Computed values

reactant complex of the gas-phase abstraction Rh(EtCp)(CO)2 + H → Rh(cyclo[C(CH2CH2)CHCHCHCH])(CO)2 + H2, spin-1/2 state
functional: ωB97X-D3(BJ)
molar entropy at 298 K and 1 bar referenced to the isolated reactants: -86.4 J/(mol K)
internuclear distance R(Rh–H) of the additional bond between the two reactant fragments: 1.56 Å
MBO(Rh–H) for the additional bond between reactants 1 and 2: 0.85
q_Hirshfeld (first reactant fragment): 0.08 e
spin density summed over the first reactant's atoms: 1.00

hydroxylated monoclinic ZrO2(-111) surface (4.5 bridging OH/nm²), C atom (bonded to 3 H and C; one of 4 alike) of intact adsorbed SiH3(NiPr2), surface coverage 0.75 nm⁻²
functional: PBEsol ΔSCF on r2SCAN+rVV10 geometries
remark: its lab check passed, but had no case like this; a bond of the surface opens
C 1s core ionization energy (relative to the vacuum level of the surface with no adsorbate, calibrated using one experimental peak): 289.04 eV

zinc blende GaP (F-43m), pair made of an O dopant on a P site and a missing Ga atom (OP–VGa), charge -1, spin 1/2, about C1 symmetry, nucleus: P with 4 Ga at 2.36 to 2.41 Å, 7.44 Å from the atom with the most spin
functional: HSE06
remark: the isotropic part lacks core polarization
³¹P principal hyperfine coupling constant (smallest in magnitude): 16.6 MHz
intermediate-magnitude principal value of the ³¹P hyperfine tensor: 17.4 MHz
³¹P principal hyperfine coupling constant (largest in magnitude): 55.0 MHz

bare MgO(100), one impact of a neutral 50 eV Ar atom, incident along the normal, on a line that passes 0.62 Å from O at the top and 1.48 Å from Mg at the top, slab at 0 K
functional: r2SCAN molecular dynamics
remark: not checked against measurements; one trajectory, not a mean
number of original slab bonds still broken between the remaining atoms after relaxation: 8
number of bonds newly made in the slab between the atoms left, after relaxation: 7

gaseous Mg(EtCp)2, name: bis(ethylcyclopentadienyl)magnesium
functional: binary-encounter-Bethe (BEB) theory on G0W0 levels//ωB97X-D3(BJ)
remark: not checked against measurements
ionization rate constant Kiz for Maxwellian electrons at Te = 2 eV: 1.8e-15 m³/s
ionization rate constant Kiz for Maxwellian electrons at Te = 3 eV: 1.1e-14 m³/s
ionization rate constant Kiz for Maxwellian electrons at Te = 5 eV: 6.2e-14 m³/s
ionization rate constant Kiz for Maxwellian electrons at Te = 10 eV: 2.9e-13 m³/s

N3 Nb4 (I4/mmm), interstitial Na (Na_i)
functional: optB86b-vdW on r2SCAN geometries
remark: not checked against measurements
heat of solution of Na from bulk sodium: 7.32 eV

interstitial oxygen near the 4H-SiC(11-20)/SiO2 interface, 1.4 Å into the 4H-SiC from interface 1, bonded to 2 Si at charge +2, bonded to 3 Si at charge -2
functional: HSE06
remark: one site in one model; its rebonding leaves an atom further out short of a bond; the defect moves or rebonds away from this site; this method missed its lab check
Fermi contact term of the C-13 hyperfine interaction on the highest-spin-density atom, charge state +1: 95.9 MHz

HfSiO4 (I41/amd), Se on O's site
functional: r2SCAN with HSE06 band edges
zero-phonon transition energy for electron capture by the q = +1 defect: 5.06 eV
dFC (electron capture, initial charge state +1): 0.88 eV
mean phonon energy of the q → q − 1 electron-capture transition with q = +1: 70 meV
S (Huang–Rhys, lower bound) for e⁻ capture at q = +1: 12.5
classical nonradiative multiphonon (NMP) barrier for electron capture in charge state +1: 4.98 eV
emission linewidth at 300 K for electron capture by the +1 charge state: 0.62 eV

Ta (P42/mnm), interstitial H (H_i) diffusion, near-isotropic, value for the fastest direction, excluding tunneling, 1 bar H2 atmosphere, hypothetical dilute solution without compound formation
functional: PBEsol + harmonic transition-state theory on rescaled r2SCAN geometries and vibrations
remark: the same calculation in r2SCAN missed its lab check on activation energies; beyond the dilute limit, so only a formal value
base-10 logarithm of the permeability in atoms per meter per second at 100 °C: 21.3
base-10 logarithm of the permeability in atoms per meter per second at 400 °C: 20.2
base-10 logarithm of the permeability in atoms per meter per second at 800 °C: 19.6

a-In-Ga-O (cation ratio In:Ga = 2:1), O atom (bonded to 3 In and 1 Ga; 2.72 Å from the defect) at an O vacancy (charge +2; the missing O was bonded to 3 In; nearest metals In at 2.2 Å, In at 2.3 Å, In at 2.5 Å, In at 3.4 Å and In at 3.4 Å)
functional: LAK on r2SCAN geometries
remark: such values missed their lab check; a learned potential made the glass
¹⁷O C_Q: -2.33 MHz

β-Si3N4 (P63/m), pair made of a C dopant on a N site and a C dopant on a Si site (CN–CSi), lowest-energy structure taken separately for each charge
functional: HSE06
remark: it may have changed its form; not checked against measurements
defect level E(-1/-3) − Ev, (001) biaxial strain of +2%: 4.631 eV

wurtzite GaN (P63mc), pair made of a Ca dopant on a Ga site and a Mg dopant on a Ga site (CaGa–MgGa), charge 0, spin 1, about C1 symmetry, nucleus: Ga with 4 N at 1.92 to 1.95 Å, 1.93 Å from the atom with the most spin
functional: r2SCAN on HSE06 geometries
net unpaired spin inside the atomic Voronoi polyhedron: -0.007 electrons